## reaction Ru(acac)* + O* → Ru(CH3C(O)CHC(CH2)O)* + OH* on Ru(10-15), acac: acetylacetonate
optB88-vdW//rev-vdW-DF2 results
remark: this method puts whole depositions too far uphill
ΔE_rxn (species adsorbed separately): -0.26 eV

## dissociative attachment process e + MgF(OH) → F + Mg(OH)⁻ in the gas phase
PBE0-D3(BJ)//ωB97X-D3(BJ) results
remark: not checked against measurements
minimum energy thermochemically required for the reaction at 0 K: 4.68 eV

## Cu_4 cluster on NH2/H-terminated Si(100)-(2×1) (one NH2 and one H per dimer, all NH2 on the same side of the dimer row), most favorable adsorption geometry found, cluster unreacted with the surface
rev-vdW-DF2 results
remark: the same calculation in r2SCAN+rVV10 missed its lab check; may include a change of the surface itself; an atom lies within the surface; rests on an intact structure that is metastable against reacting with the surface
E_f/atom, referenced to the bulk metal: 1.11 eV
per-atom atomisation energy of the adsorbed cluster into gas-phase atoms, leaving the clean slab: 2.49 eV
energy to split into supported clusters of 2 and 2 atoms: 0.61 eV

## gas-phase DEA reaction SiHF2Br + e⁻ → SiHF2 + Br⁻
PBE0-D3(BJ)//ωB97X-D3(BJ) results
remark: not checked against measurements
minimum energy thermochemically required for the reaction at 0 K: 0.88 eV

## MoP (P-6m2), freestanding 1.13 nm thick membrane with (11-20) surface orientation, made, 7-atomic-layer-thick film
DFT (r2SCAN) results
remark: magnetic here, unlike the bulk, perhaps spuriously; functionals differ widely on its moments
density of states at the Fermi level: 0.407 states/(eV atom)

## amorphous SiO2 with 4.1 F atoms/nm², Mo atom (in Cl3MoO; bonded to O and 3 Cl, and to O of the surface) of reacted MoOCl4 (split into Cl3MoO (on O) and Cl (on Si)), adsorbate coverage of 0.69 per nm²
r²SCAN+rVV10 results
remark: one small patch, and a learned potential made the glass; the surface is metastable, as it has a lower form; other products may be lower
r(Mo-O): 1.65 angstrom
shortest Mo–Cl bond: 2.28 angstrom
Mo-Cl bond length (max): 2.31 angstrom
molybdenum–oxygen bond distance to the surface: 1.88 angstrom
Δz above the uppermost heavy atom of the adsorbate-free surface: 1.1 angstrom

## amorphous InGaZnO4 of low density (5.53 g/cm³), O atom (neighbours Zn at 1.95 Å (which has 4 O), Zn at 1.95 Å (4 O), Zn at 2.02 Å (4 O), Zn at 2.04 Å (4 O); 3.45 Å from the defect) at an O vacancy (charge 0; the missing O was bonded to 1 In, 1 Ga and 1 Zn; nearest metals Zn at 1.4 Å, Ga at 1.7 Å, In at 1.9 Å, Zn at 2.8 Å and Zn at 3.4 Å)
r²SCAN with half a core hole results
remark: such values missed their lab check; a learned potential made the glass
E_onset(with defect) − E_onset(without defect) for the same atom's O K-edge absorption: -0.20 eV
shift of the intensity-weighted mean energy of the O K-edge absorption vs. the same atom with the defect absent: 0.30 eV

## β-N4Si3, vanadium substituting for Si, RTA at 300 K, q = -1, S = 2/2, n_def = 1×10²⁰ cm⁻³, without phonon–carrier scattering
r²SCAN + T-matrix and Boltzmann transport results
remark: this method missed its lab check on dopants that give free carriers; the defect's scattering is probably a little low; leaves out scattering by the defect's spin or reorientation; this method makes the pure crystal's conductivity far too high
phonon frequency f_50 at 50% of the accumulated κph: 2.7 THz
MFP at the 50% point of the phonon thermal conductivity accumulation function: 390 nm

## gaseous SiMe(NCO), name: (isocyanato)(methyl)silicon
binary-encounter-Bethe (BEB) theory on Hartree-Fock orbitals with an ωB97M-V threshold results
remark: not checked against measurements
electron-impact TICS at 10 eV: 0.305 Å²
electron-impact TICS at 12 eV: 0.765 Å²
electron-impact TICS at 15 eV: 1.63 Å²
electron-impact TICS at 20 eV: 3.67 Å²
electron-impact TICS at 30 eV: 6.85 Å²
electron-impact TICS at 50 eV: 9.51 Å²

## the gas-phase ion-pair formation e⁻ + InH(OtBu) → InH⁻ + OtBu⁺ (rearranged) + e⁻
CCSD(T)//ωB97X-D3(BJ) results
remark: not checked against measurements
minimum energy thermochemically required for the reaction at 0 K: 7.61 eV

## gas-phase DEA reaction POCl + e⁻ → PCl + O⁻
B2GP-PLYP-D3(BJ)//ωB97X-D3(BJ) results
remark: not checked against measurements
minimum energy thermochemically required for the reaction at 0 K: 5.06 eV

## process CH3C(O)OOH + SiHF(OH)2 → CH3COOH + SiF(OH)3 in the aqueous phase, 1 molar in pure water, molecules treated as undissociated, explicit solvent omitted
PBE0-D3(BJ)/SMD//B3LYP-D4 results
remark: checked against only a few measurements
free energy of reaction ΔGr (T = 25 °C): -439.7 kJ mol⁻¹

## first transition state in the aqueous cleavage of the Si-N bond of Si(NH2)2-NH in the ring Si(NH2)2NH(SiH2NH) (a cluster model of silicon nitride) by H3PO4, 3 further explicit waters, etchant at 1 mol/L, associative path; at this point: Si-O forms
B3LYP-D4/C-PCM results
interatomic distance r(Si-N) for the bond to the departing group: 1.733 angstrom
magnitude of the imaginary frequency ν‡: 74 cm⁻¹
length of the forming Si–O bond: 2.544 angstrom
angle θ between the incipient bond and the bond to the leaving group (LG): 166 °

## gas-phase reaction TiH(OMe)3 → TiH(OMe)2 + OMe
a collision-limit estimate on ωB97M-V//PBE0-D3(BJ) results
remark: not checked against measurements; unsure, as CCSD(T) disagrees
log₁₀ of the upper-bound high-pressure-limit rate coefficient in s⁻¹ at 200 °C: -25.3
log₁₀ of the upper-bound high-pressure-limit rate coefficient in s⁻¹ at 300 °C: -17.4
log₁₀ of the upper-bound high-pressure-limit rate coefficient in s⁻¹ at 400 °C: -11.9

## the gas-phase dissociative electron attachment e⁻ + CoH(CO) → Co(CO) + H⁻
r²SCAN-D4//ωB97X-D3(BJ) results
remark: not checked against measurements
minimum energy thermochemically required for the reaction at 0 K: 2.29 eV

## clean NiAl(110), O atom (bonded to 2 Al and Ni of the surface) of adsorbed atomic O, adsorbate coverage of 1.08 per nm²
RPBE ΔSCF on r²SCAN+rVV10 geometries results
remark: not checked against measurements
oxygen 1s core-electron binding energy shift (ΔCEBE) from O bonded to 2 H in gaseous H2O, after addition of the work function of the surface without adsorbate: -5.54 eV